First-principles data

## Ca1 O1
the study of doping limits (r2SCAN, against HSE06's band edges) results
CBM energy minus n-type Fermi-level pinning energy: -0.31 eV
p-type Fermi-level pinning energy above the valence-band maximum: -0.06 eV
lower of the n-type and p-type doping limits: -0.31 eV

## Cd2TeSe (space group P-4m2)
the study of doping limits (r2SCAN+rVV10, against HSE06's band edges) results
CBM energy minus n-type Fermi-level pinning energy: -0.66 eV
p-type Fermi-level pinning energy above the valence-band maximum: -0.18 eV

## tetragonal Al1 Ga1 Mg1 Te4 (space group I-4, no. 82)
the study of doping limits (r2SCAN, against HSE06's band edges) results
CBM energy minus n-type Fermi-level pinning energy: 0.52 eV
p-type Fermi-level pinning energy above the valence-band maximum: 0.72 eV

## stannite Cu2CdSiTe4 (space group I-42m)
the study of doping limits (r2SCAN+rVV10, against HSE06's band edges) results
CBM energy minus n-type Fermi-level pinning energy: 0.767 eV
p-type Fermi-level pinning energy above the valence-band maximum: -0.09 eV

## wurtzite ZnS (space group P63mc, no. 186)
the study of doping limits (r2SCAN, against HSE06's band edges) results
CBM energy minus n-type Fermi-level pinning energy: 0.20 eV
p-type Fermi-level pinning energy above the valence-band maximum: -0.45 eV

## rhombohedral Ho1 Na1 Te2 (space group R-3m, no. 166)
the study of doping limits (r2SCAN+rVV10, against HSE06's band edges) results
CBM energy minus n-type Fermi-level pinning energy: -0.567 eV
p-type Fermi-level pinning energy above the valence-band maximum: -0.13 eV

## orthorhombic Ba1 S3 Te1 (space group Pnma, no. 62)
the study of doping limits (r2SCAN+rVV10, against HSE06's band edges) results
CBM energy minus n-type Fermi-level pinning energy: 0.42 eV

## monoclinic Bi1 O3 Sr1 (space group P21/c, no. 14)
the study of doping limits (r2SCAN, against HSE06's band edges) results
CBM energy minus n-type Fermi-level pinning energy: 0.55 eV
p-type Fermi-level pinning energy above the valence-band maximum: 0.13 eV